First-principles data

When Ge_P substitutional defect at a 90° Shockley partial with In core in cubic InP [F4̄3m, no. 216] (Burgers vector 1/6⟨112⟩, line along ⟨110⟩, glide plane (111), core structure: glide set, with the double-period reconstruction, one defect per 16.7 Å of line) is calculated with dielectric-dependent r²SCAN hybrid on r²SCAN geometries (remark: the same calculation in r2SCAN missed its lab check in Si; includes the potential of a charged line, which depends on the cell), the defect–dislocation binding energy (>0 attractive), Fermi level 64% up the band gap, core charge +1, bulk charge -1 is 0.63 eV. We ran r2SCAN meta-GGA on Fe_Si substitutional defect at a 90° Shockley partial with C core in cubic SiC [F4̄3m, no. 216] (Burgers vector 1/6⟨112⟩, line along ⟨110⟩, glide plane (111), core structure: glide set, with the double-period reconstruction, one defect per 12.3 Å of line) (remark: this method missed its lab check in Si) and found that its E_b to the dislocation (E_b > 0 attractive), E_F at midgap, q_core = 0, q_bulk = -1 is 1.39 eV, its defect–dislocation binding energy for q = 0, positive for attraction is 1.32 eV and its defect–dislocation binding energy for q = -1, positive for attraction is 0.85 eV. We ran dielectric-dependent r²SCAN hybrid on r²SCAN geometries on Mg interstitial at the perfect screw dislocation in cubic Si [Fd3̄m, no. 227] (Burgers vector 1/2⟨110⟩, line along ⟨110⟩, core structure: glide set, reconstructed with a double period, one defect per 15.4 Å of line) (remark: the same calculation in r2SCAN missed its lab check; the clean core has a lower form, which was corrected for; an electronic state is unsure) and found that its E_b to the dislocation (E_b > 0 attractive), E_F at midgap, q_core = +1, q_bulk = +2 is 1.18 eV.